{"formula": "wurtzite AlN with Lu on 8.33% of the cation sites", "case": "(0001) film at +2% biaxial strain, one quasi-random Al44Lu4N48 cell", "xc": "HSE06 on r2SCAN+rVV10 geometries", "remark": "this method missed its lab check", "calculated E_gap (counting any defect levels) [eV]": 4.86}
{"formula": "Al(110) slab, initially bare, with Cl surface coverage of 6.7 atoms per square nanometre", "case": "0.90 nm² cell", "xc": "r2SCAN+rVV10", "remark": "from a provisional projection", "mean Cl-Al ICOHP for added Cl bonded to 2 Al [eV]": -4.03, "mean ICOBI per Cl–Al bond, added Cl with 2 Al neighbors": 0.50}
{"formula": "iPrOH adsorbed on α-cristobalite SiO2(101) with 4.9 single silanols per nm²", "case": "coverage 0.61 per nm², intact", "xc": "r2SCAN+rVV10", "remark": "this method missed its lab check", "ΔE_ads (negative means binding) [eV]": -0.92}
{"formula": "a free-standing (110) film of 8 cation layers cut from cubic (fluorite, Fm-3m) CeO2", "case": "bare", "xc": "r2SCAN+rVV10", "remark": "not checked against measurements", "longitudinal surface stress along the 5.43 Å edge of the surface cell (negative if compressive) [N/m]": -0.63, "surface stress perpendicular to the 5.43 Å cell edge (tensile positive) [N/m]": 3.52, "shear surface stress along the 5.43 Å cell edge (absolute value) [N/m]": 0.01}
{"formula": "aqueous speciation reaction [Hf(OH)₄(H₂O)₂] + Br⁻ + H⁺ = [HfBr(OH)₃(H₂O)₂] + H₂O", "xc": "ωB97M-V/SMD//B3LYP-D4 with 12 explicit outer waters", "remark": "not checked against measurements, and ωB97M-V/SMD's mean absolute error on binding constants is 1.8 log units; a species may have a lower form", "decimal logarithm of the equilibrium constant K at 25 °C": 0.8, "Δ_rG⦵(25 °C) [kJ/mol]": -4.7}
{"formula": "H2O adsorbed on Mo(321)", "xc": "detailed balance with unit sticking on r2SCAN+rVV10//rev-vdW-DF2", "remark": "the same calculation in rev-vdW-DF2 missed its lab check on binding energies", "log10 k_des (s⁻¹) at 200 °C": 5.4, "log10 k_des (s⁻¹) at 300 °C": 7.1, "log10 k_des (s⁻¹) at 400 °C": 8.2}
{"formula": "CH₃N(CH₂)CH₂CH₂N(CH₃)CH₃ adsorbed on the Co/Si termination of CoSi(100)", "xc": "rev-vdW-DF2", "shortest interfacial C–Si bond, adsorbate C to surface Si [angstrom]": 1.95, "shortest interfacial N–Co bond, adsorbate N to surface Co [angstrom]": 2.08, "maximum C-N bond length within the adsorbate [angstrom]": 1.51, "internal C-C bond length of the adsorbate [angstrom]": 1.54}
{"formula": "N on O's site in amorphous In-Ga-Zn oxide (In:Ga:Zn = 1:2:1)", "case": "Fermi level at the conduction band minimum, against ½N2 and ½O2", "xc": "r2SCAN", "remark": "a learned potential made the glass; not checked against measurements, and a related check on crystals missed; a single hole may be bound too weakly", "std. dev. of formation energy over sites, q = 0 [eV]": 0.18}
{"formula": "MgO in the rock-salt structure", "case": "(111) film at 0% biaxial strain, space group Fm-3m, pseudocubic axes a ≤ b ≤ c, single domain at 0 K and fixed strain", "xc": "r2SCAN+rVV10 with PBEsol's Born charges and ε∞", "remark": "not checked against measurements; r2SCAN+rVV10 misses the rise in permittivity seen in real (Be,Mg)O films", "out-of-plane dielectric constant between fields of ±1 MV/cm": 9.49, "field-induced polarization perpendicular to the film at 1 MV/cm [μC cm⁻²]": 0.75, "out-of-plane energy storage density at 1 MV/cm [J/cm³]": 0.38}
{"formula": "amorphous InGaZnO₄ generated with a cooling rate of 270 K/ps", "case": "O atom (neighbours Ga at 2.04 Å (which has 5 O), In at 2.08 Å (5 O), Zn at 2.17 Å (5 O), In at 2.21 Å (5 O); 3.84 Å from the defect) at an O vacancy holding one H (charge +1; as H on metal; the missing O was bonded to 2 In and 1 Ga; nearest metals Ga at 1.9 Å, In at 2.3 Å, In at 2.6 Å, Zn at 2.8 Å and In at 3.1 Å)", "xc": "r2SCAN", "remark": "such values missed their lab check; a learned potential made the glass", "oxygen-17 quadrupolar coupling C_Q [MHz]": -2.11, "electric-field-gradient (EFG) asymmetry η": 0.79}
{"formula": "the reaction Mo(NH2)F3* → Mo(HF)(NH)F2* on Mo/N-terminated β-Mo2N(001)", "xc": "harmonic transition-state theory on RPBE//rev-vdW-DF2", "remark": "only an estimate, as no saddle converged", "200 °C forward rate constant, log10(k/s⁻¹)": -6.4, "300 °C forward rate constant, log10(k/s⁻¹)": -2.8, "400 °C forward rate constant, log10(k/s⁻¹)": -0.2, "300 °C reverse rate constant, log10(k/s⁻¹)": 13.1}
{"formula": "aqueous-phase oxidation of the Ge-H bond in the GeH(GeH₃)(OH)-H cluster model of Ge by the HO₂⁻ anion", "case": "3 further explicit waters, etchant at 1 mol/L, multistep oxidation", "xc": "ωB97M-V/C-PCM//B3LYP-D4", "remark": "this method missed its lab check; probably too high, as this functional overestimates saddles with a long O-O bond; ωB97M-V's barriers for Ge and SiGe are far above those from measured etch rates", "maximum Gibbs energy rise from the reactants or any minimum to a later transition state at 25 °C [kJ/mol]": 109.1, "log10 of the per-bond transition state theory rate in s⁻¹ at 25 °C in 1 M etchant": -6.3}
{"formula": "amorphous Si₃N₄ with 4.3 NH₂ and 4.3 NH per 100 Å² of surface", "case": "reaction [C2H3O2]* + Hf(NO3)4 → NO3* + [C2H3O2]Hf(NO3)3 at a full inhibitor layer of acetic acid (bound by AcOH + NH2* → C2H3O2* + NH3; 4.3 per nm²), less one molecule per cell,, 1.16 nm² cell, gas at 10 Pa", "xc": "transition-state theory on HSE06-D3(BJ)//r2SCAN+rVV10", "remark": "not checked against measurements; from a constrained structure, not a true saddle; its edge-sharing tetrahedra may be unusually reactive; one patch of a glass that a learned potential made; the slab has a lower form; with estimated vibrations", "log k (base 10, k in s⁻¹) for the surface reaction from the adsorbed state at 250 °C": -9.1}
{"formula": "α-AlF₃", "case": "Oᵢ", "xc": "r2SCAN", "nearest-neighbour O–F distance, charge state +1 [angstrom]": 1.34, "nearest-neighbour O–F distance, charge state 0 [angstrom]": 1.43, "nearest-neighbour O–Al distance, charge state -1 [angstrom]": 1.73}
{"formula": "the reaction TiBr4* → TiBr3* + Br* on Si-terminated C54-TiSi2(111) precovered with 8.8 Br per nm²", "case": "1.36 nm² cell", "xc": "harmonic transition-state theory on rev-vdW-DF2", "remark": "this method missed its lab check on clean surfaces' barriers; the layer has a lower arrangement that the search missed; the barrier may be too high, as the path starts above the reactants' lowest state; the surface itself rearranges; the layer rearranges into a higher form than its reference, and a lower one may exist; the search may have missed a lower arrangement of the layer; may include a further rebuilding of the surface; the layer is metastable; DFT didn't follow the whole path; may be too fast, as any rise to the separated fragments isn't counted", "log10 of the reactive sticking coefficient at 300 °C, neglecting site blocking by the layer": -24.7}
{"formula": "single gas-phase pair of neutral K and In atoms", "case": "lowest electronic state found, head-on collision, by centre-of-mass energy", "xc": "scalar-relativistic Hartree-Fock", "remark": "not checked against measurements", "distance of closest approach r_0 at E = 1000 eV [angstrom]": 0.597, "distance of closest approach r_0 at E = 3000 eV [angstrom]": 0.4035}
{"formula": "the gas-phase dissociation InCl(NEtMe) → InCl + NEtMe", "xc": "PBE0-D3(BJ)//ωB97X-D3(BJ)", "remark": "not checked against measurements", "bond cleavage energy at 0 K [eV]": 0.53}
{"formula": "clean Ru(0001)", "case": "reaction C2H3O2* → C2H3O* + O* at a full inhibitor layer of acetic acid (bound by AcOH → C2H3O2* + ½ H2; 7.6 per nm²), 1.57 nm² cell", "xc": "r2SCAN+rVV10", "remark": "this method missed its lab check on layers' densities and losses; other bonds change too", "reaction barrier [eV]": 2.78}
{"formula": "RuFCl₂ + Cl channel of gas-phase RuFCl₃ dissociation", "xc": "ωB97M-V//ωB97X-D3(BJ)", "remark": "not checked against measurements; a ground state's spin is unsure", "bond cleavage energy at 0 K [eV]": 2.27}
{"formula": "monoclinic HfO2", "sg": "P21/c", "case": "Al on Hf's site, in the growth that favours it most, with chemical potentials relative to the elements of -6.62 eV for Al and -9.21 eV for Hf", "xc": "r2SCAN with HSE06 band edges", "remark": "not checked against measurements", "formation energy (charge +1, Fermi level at VBM) [eV]": 1.81, "formation energy (charge -1, Fermi level at VBM) [eV]": 3.77, "defect formation energy E^f for a mid-gap Fermi level [eV]": 0.93}
{"formula": "amorphous phase of Si₄O₅N₂", "case": "one Kr atom, at one cell's lowest site, centred 3.15 Å from the nearest atom of the undisturbed glass, closest contact Kr to O 3.20 Å", "xc": "r2SCAN+rVV10", "remark": "not checked against measurements; a learned potential made the glass", "solution energy (relative to the free gas, negative if bound) [eV]": -0.28, "solution-energy zero-point correction ΔE_ZPE [eV]": 0.01}
{"formula": "amorphous mixed oxide of indium, gallium and zinc in the atomic proportions 3:1:1", "case": "O atom (bonded to 4 In; 3.26 Å from the defect) at interstitial H (charge +1; as a hydroxyl; nearest metals In at 2.6 Å, In at 2.6 Å, In at 3.0 Å, Ga at 3.2 Å and In at 3.8 Å)", "xc": "r2SCAN", "remark": "such values missed their lab check; a learned potential made the glass", "oxygen-17 quadrupolar coupling C_Q [MHz]": -1.36, "electric-field-gradient (EFG) asymmetry η": 0.35}
{"formula": "the gas-phase dissociative electron attachment e⁻ + Sb2 → Sb⁻ + Sb", "case": "parent molecule: diantimony", "xc": "ωB97M-V//ωB97X-D3(BJ)", "remark": "not checked against measurements", "0 K thermochemical threshold energy [eV]": 1.45}
{"formula": "SiMe3Cl adsorbed on bare anatase TiO2(101)", "case": "coverage 0.86 per nm², reacted: split into SiC3H9 (on O) and Cl (on Ti), 1 Si-Cl bond opened", "xc": "RPBE-D3//r2SCAN+rVV10", "remark": "not checked against measurements; other products may be lower", "E_ads for reactive adsorption from the gas phase (negative if exothermic) [eV]": -1.17}
{"formula": "CH₃ adsorbate on Rh(111)", "xc": "rev-vdW-DF2", "ΔZPVE on adsorption [eV]": 0.08, "Bader net charge Q_ads [e]": -0.19, "work function shift on adsorption at 1 adsorbate per 1.01 nm² [eV]": -0.39, "highest harmonic wavenumber of the adsorbate [cm-1]": 2744}
{"formula": "gas-phase reaction Sn(vinyl)Cl3 → SnHCl3 + C2H2", "xc": "transition-state theory on r2SCAN-D4//PBE0-D3(BJ)", "remark": "not checked against measurements", "log10 of the first-order rate coefficient at the high-pressure limit, in s⁻¹, at 200 °C": -24.5, "log10 of the first-order rate coefficient at the high-pressure limit, in s⁻¹, at 300 °C": -17.8, "log10 of the first-order rate coefficient at the high-pressure limit, in s⁻¹, at 400 °C": -13.1}
{"formula": "Si-C bond breaking by HF₂⁻ in the water-solvated Si(CH₃)₃-CH₃ cluster model of a low-permittivity organosilicate", "case": "3 further explicit waters, etchant at 1 mol/L, an alternative to the lowest path found, direct path with no adduct", "xc": "ωB97M-V/SMD//B3LYP-D4", "remark": "this method missed its lab check", "maximum Gibbs energy rise from the reactants or any minimum to a later transition state at 25 °C [kJ/mol]": 198.2}
{"formula": "amorphous ternary oxide containing indium and zinc in a mole ratio of 1 to 5", "case": "In atom (bonded to 5 O at 2.13 to 2.30 Å), defect-free, quenched sample 2", "xc": "r2SCAN with semicore states", "remark": "such values missed their lab check, which had only other elements; a learned potential made the glass", "¹¹⁵In C_Q [MHz]": 274}
{"formula": "interstitial carbon close to the interface of SiO₂ with the (11-20) face of 4H-SiC", "case": "6.4 Å into the 4H-SiC from interface 1, bonded to 1 C + 2 Si at charge +2, bonded to 1 C + 3 Si at charge -2", "xc": "HSE06", "remark": "one site in one model; this method missed its lab check", "vertical charge transition level (charge -1 to -2) above the valence-band maximum of 4H-SiC [eV]": 3.17, "structural relaxation energy after vertical charging, q = -1 to q = -2 [eV]": 0.39, "vertical charge transition level (charge -2 to -1) above the valence-band maximum of 4H-SiC [eV]": 2.33, "structural relaxation energy after vertical charging, q = -2 to q = -1 [eV]": 0.45, "ΔQ (-1/-2) [amu^½ Å]": 1.2}
{"formula": "reaction 14 Al(CH3)2Cl(g) + TiI4(g) → Al3Ti(s) + 7 Al(CH3)Cl2(g) + 4 AlI(g) + 21 CH3(g)", "xc": "rev-vdW-DF2", "remark": "this method missed its lab check, putting depositions too far uphill", "reaction energy without zero-point or thermal corrections [eV]": 43.75, "reaction free energy at 200 °C with each gas at 1 bar [eV]": 31.20, "reaction free energy at 300 °C with each gas at 1 bar [eV]": 29.00, "reaction free energy at 400 °C with each gas at 1 bar [eV]": 26.82}
{"formula": "gas-phase ion-pair formation e⁻ + nPrSH → CH2CH2SH⁺ (rearranged) + CH3⁻ + e⁻", "case": "parent molecule: 1-propanethiol", "xc": "r2SCAN-D4//ωB97X-D3(BJ)", "remark": "not checked against measurements", "0 K thermochemical threshold energy [eV]": 10.29}
{"formula": "H/Si(001)-(2×1)", "case": "reaction GaCl3(g) + H* → GaCl2* + HCl(g) (exchange with a surface group; the two bonds swap partners) at a surface Ge atom next to Si, 2.36 nm² cell", "xc": "ωB97M-V//r2SCAN+rVV10", "remark": "not checked against measurements", "E_ads of the unreacted molecule (negative = bound) [eV]": -0.70, "reaction energy from separated reactants to separated products [eV]": 0.01, "energy of reaction from isolated reactants to adsorbed products, before any product desorbs [eV]": -0.35, "ΔE_des of the gaseous product [eV]": 0.36}